Calculated properties

Crystal; Case; Theory; Remark; out-of-plane electronic polarisability per unit area over ε_0 (gradient of the potential step against field) [angstrom]
AbA-BcB-AbA-stacked 3-layer WSe2; sites lettered from the bottom, anions in capitals, in an applied vertical field D/ε0, positive upward, atoms held fixed; LDA; not checked against measurements; 16.86
anti-aligned PtSe2 bilayer in the AbC AcB registry; sites lettered from the bottom, anions in capitals, in an applied vertical field D/ε0, positive upward, atoms held fixed; HSE06 on r2SCAN+rVV10 geometries; not checked against measurements; 9.87
van der Waals stack of 3 MoS2 monolayers in an AbA–CaC–AbA arrangement; sites lettered from the bottom, anions in capitals, in an applied vertical field D/ε0, positive upward, atoms held fixed; r2SCAN+rVV10; not checked against measurements; 15.40
untwisted (0°) InSe bilayer with AbbA BccB interlayer registry; sites lettered from the bottom, anions in capitals, in an applied vertical field D/ε0, positive upward, atoms held fixed; HSE06 on r2SCAN+rVV10 geometries; not checked against measurements; 14.27
bilayer α-In2Se3 with oppositely polarized layers (tetrahedral sides inward) in AcBbA BcCaB registry; sites lettered from the bottom, anions in capitals, in an applied vertical field D/ε0, positive upward, atoms held fixed; rev-vdW-DF2; not checked against measurements; 17.34
monolayer WS2 on monolayer MoS2 at 0° twist with AbA CaC stacking; sites lettered from the bottom, anions in capitals, strained to a common lattice, in an applied vertical field D/ε0, positive upward, atoms held fixed; rev-vdW-DF2; not checked against measurements; 10.41
a 4-layer stack of H-MoTe2 in AbA BcB CaC AbA stacking; sites lettered from the bottom, anions in capitals, in an applied vertical field D/ε0, positive upward, atoms held fixed; rev-vdW-DF2; not checked against measurements; 25.60
AbBcBbA BcCaCcB-stacked bilayer MoSi2N4 with parallel layer orientation; sites lettered from the bottom, anions in capitals, in an applied vertical field D/ε0, positive upward, atoms held fixed; HSE06 on r2SCAN+rVV10 geometries; not checked against measurements; 15.21